amorphous SiO$_2$ surface bearing 4.1 OH groups per nm², reaction O-H* + Hf(NMe2)4 → O-Hf(NMe2)3* + HNMe2 (Hf(NMe2)4 = tetrakis(dimethylamido)hafnium) at a full inhibitor layer of trimethoxy(phenyl)silane (bound by SiPh(OMe)3 + H* → SiC8H11O2* + CH4O; 2.1 per nm²), cell footprint 1.45 nm² by rev-vdW-DF2//r2SCAN+rVV10 (remark: not checked against measurements; one patch of a glass that a learned potential made; the slab has a lower form; the top may be a constrained point on the way into the layer) → transition-state energy (relative to the separated reactants) 0.10 eV, activation barrier (from the adsorbed state) 0.89 eV